DFT results

## ordered In0.5Sc0.5N (P3m1, No. 156)
DFT-LDA results
lowest optical phonon at the zone centre (negative if imaginary): 123.4 cm⁻¹
mean electronic relative permittivity: 6.807
long-wavelength refractive index (mean over directions): 2.609

## AlNbO4 (Imm2, No. 44), (001)-plane biaxial strain: +1%
DFT-LDA results
remark: doubtful
electron effective mass: 1.49 m_e

## GaLuO3 (Cm, No. 8)
DFT (PBE) results
remark: doubtful: the cells may differ in a second way, such as a distortion that only some of them made, so their differences needn't come from the stated change
formation energy: -2.68 eV/atom

## GaAl2PAs2 (Cm, No. 8), (001) plane strained biaxially by -2.25%, remaining dimensions unchanged
SevenNet-0+D3(BJ) (machine-learned potential) results
energy relative to the unstrained cell: 12.70 meV/atom
mean in-plane stress, positive in tension: -4.278 GPa